DFT-LDA run on Zr2InSe3 (#164) (remark: doubtful: it relaxed to a cell whose proportions differ from the given one's by over 8%) finished: atomic volume = 22.2 A^3/atom
DFT (PBE) run on strontium disilicide (#164) finished: directionally averaged resistivity–mean free path product = 35.51 10⁻¹⁶ Ω m², ρλ perpendicular to the c-axis = 31.15 10⁻¹⁶ Ω m², ρ_0λ along c = 49.27 10⁻¹⁶ Ω m², ν_VRH = 0.246, polycrystalline longitudinal sound velocity = 5.450 km/s, transverse wave speed c_T in a polycrystalline solid = 3.164 km/s